We ran r2SCAN and r2SCAN+rVV10 on Pb2Fe(CN)6 (space group P-3, no. 147) and found that its optical dielectric constant is 4.00, its ionic part of the relative permittivity is 7.45, its RI is 2.00, its birefringence δ is 0.103, its reflectivity below the band gap is 0.111 and its electronic dipole polarizability is 27.6 Å³ per formula unit.

We ran HSE06 on Sr2In2O5 (space group C2/m, no. 12) and found that its optical dielectric constant is 3.79, its RI is 1.95, its birefringence δ is 0.030, its reflectivity below the band gap is 0.103 and its electronic dipole polarizability is 15.3 Å³ per formula unit.

When Ca5Ta4O15 (space group P-3m1, no. 164) is calculated with HSE06, the optical dielectric constant is 4.04, the RI is 2.01, the birefringence δ is 0.082, the reflectivity below the band gap is 0.113 and the electronic dipole polarizability is 36.7 Å³ per formula unit.

When MnO(OH) (space group Pnma, no. 62) is calculated with HSE06, the optical dielectric constant is 4.28, the RI is 2.07, the birefringence δ is 0.405, the reflectivity below the band gap is 0.121 and the electronic dipole polarizability is 4.41 Å³ per formula unit. In experiments on MnO(OH) (manganite, P21/c), the refractive index is 2.25 (at 589 nm) and the size of the birefringence is 0.28 (at 589 nm).